vdW-DF3-opt1 run on V3PN (space group Cmcm), (110) surface plane, 11.7 Å thin film finished: D(E) averaged from about 0.2 eV below to about 0.2 eV above EF = 0.852 states/eV per atom
r2SCAN run on In3Al3P2Sb4 (space group P1) finished: a-axis lattice constant = 4.315 Å, b-axis length = 7.504 Å, lattice constant c = 11.51 Å
LDA run on WSSe (space group Pnma), isolated sheet, 1L (remark: doubtful: it includes the strain energy of another functional's geometry) finished: formation enthalpy = -0.8 eV atom⁻¹
r2SCAN run on SrAg3Ga (space group I4mm), (100) surface plane, 4.7 Å thin film finished: computed electronic band gap = 0.0 eV